{"compound": "Ba2Ti5O9", "space_group": "P4/mmm", "method": "r²SCAN", "maximum atomic magnetic moment μ_max [μB]": 0.43, "volume magnetization μ0M [T]": 0.00, "magnitude of the spin polarization at the Fermi level [%]": 0.00, "lowest energy among non-FM spin configurations, referenced to FM [meV per magnetic atom]": -13}
{"compound": "Heusler Fe2TiSn", "space_group": "Fm-3m", "method": "r²SCAN", "maximum atomic magnetic moment μ_max [μB]": 2.18, "volume magnetization μ0M [T]": 0.00, "magnitude of the spin polarization at the Fermi level [%]": 0.00}
{"compound": "Ta3SiBi2", "space_group": "P1", "method": "r2SCAN+rVV10", "decomposition energy (negative if stable) [meV atom⁻¹]": 91, "cohesive energy [eV/atom]": 6.06}
{"compound": "BaO", "space_group": "R-3", "method": "r²SCAN", "electronic part of the relative permittivity at the r²SCAN level": 3.09, "experiment": "BaO (rock-salt, Fm-3m): electronic permittivity = 3.8"}
{"compound": "LaYIrO5", "space_group": "C2/m", "method": "r²SCAN", "E_form [eV/atom]": -2.7}
{"compound": "In4SnTe3", "space_group": "I4/mcm", "method": "r2SCAN+rVV10", "average volume per atom [Å³/atom]": 30}
{"compound": "BaBeSiO4", "space_group": "P63", "method": "r2SCAN+rVV10", "elastic shear modulus [GPa]": 62, "modulus of elasticity [GPa]": 158}
{"compound": "TiV2C2", "space_group": "Immm", "method": "r²SCAN", "mass density [g cm⁻³]": 5.22, "decomposition energy (negative if stable) [meV atom⁻¹]": 13, "cohesive energy [eV/atom]": 6.58, "DOS at EF [per eV per atom]": 0.36}
{"compound": "MgSiO3", "space_group": "C2/m", "method": "r²SCAN", "elastic shear modulus [GPa]": 77, "modulus of elasticity [GPa]": 202, "experiment": "MgSiO3 (perovskite, Pnma): shear modulus = 177 GPa (298 K, Brillouin scattering); MgSiO3 (phase not stated): Young's modulus = 90 GPa (ceramic)"}
{"compound": "Au3IrOF4", "space_group": "P-3", "method": "r²SCAN", "remark": "the magnetic order is undecided", "maximum atomic magnetic moment μ_max [μB]": 0.91, "volume magnetization μ0M [T]": 0.06, "magnitude of the spin polarization at the Fermi level [%]": 35}
{"compound": "Ca3RhBi3", "space_group": "Immm", "method": "r2SCAN+rVV10", "mass density [g cm⁻³]": 7.06, "decomposition energy (negative if stable) [meV atom⁻¹]": 32, "cohesive energy [eV/atom]": 3.68, "DOS at EF [per eV per atom]": 0.14}
{"compound": "chlorine cyanide", "space_group": "Pmmn", "system": "(110) slab", "method": "r2SCAN+rVV10", "surface energy γ [J/m²]": 0.1}